Simulation summary

crystal; symmetry; case; theory; result
L12 Pt3Ge; Pm-3m, No. 221; -; PBEsol; frequency of the lowest Γ-point optical mode (negative values denote imaginary frequencies) 58.16 cm-1
triclinic Ag4S3O3; P1, No. 1; ε_biax = -1% in the (100) plane; r2SCAN; frequency of the lowest Γ-point optical mode (negative values denote imaginary frequencies) 80.22 cm-1
Hg2Zn2Se3Te; Cm; +1.2% biaxial strain in the (001) plane; PET-MAD-S 1.6 (machine-learned potential); frequency of the lowest Γ-point optical mode (negative values denote imaginary frequencies) 20.82 cm-1
rhombohedral RbTlBa2Cl6; R3, No. 146; -; PET-OMAD-S (machine-learned potential); frequency of the lowest Γ-point optical mode (negative values denote imaginary frequencies) 39.50 cm-1
ZrPd3Au2; Cmmm; -; EAM (force field); frequency of the lowest Γ-point optical mode (negative values denote imaginary frequencies) 77.81 cm-1
ceria (ceric oxide); Fm-3m, No. 225; ε_biax = +1.5% in the (111) plane, all other strains zero; r2SCAN; frequency of the lowest Γ-point optical mode (negative values denote imaginary frequencies) 244.6 cm-1
V5Pt; Cmmm; -; HISS; frequency of the lowest Γ-point optical mode (negative values denote imaginary frequencies) 133.7 cm-1
cubic Pd3Al; Pm-3m, No. 221; -; MACE-MPA-0 (machine-learned potential); frequency of the lowest Γ-point optical mode (negative values denote imaginary frequencies) 110.4 cm-1
orthorhombic LuScGe2; Amm2, No. 38; -; MACE-MPA-0 (machine-learned potential); frequency of the lowest Γ-point optical mode (negative values denote imaginary frequencies) 93.83 cm-1
tetragonal CsSrH2F; P4/mmm, No. 123; external pressure of 0.5 GPa; PET-MAD-S 1.6 (machine-learned potential); frequency of the lowest Γ-point optical mode (negative values denote imaginary frequencies) 47.19 cm-1
Na2Ga2O2SSe; Pm; +2% biaxial strain in the (001) plane, other dimensions held; r2SCAN; "frequency of the lowest Γ-point optical mode (negative values denote imaginary frequencies) 77.20 cm-1; mean electronic dielectric constant ε∞ 3.692; orientationally averaged refractive index in the long-wavelength limit 1.921"
tetragonal RbSrSb; P4/nmm, No. 129; -; WC; frequency of the lowest Γ-point optical mode (negative values denote imaginary frequencies) 29.11 cm-1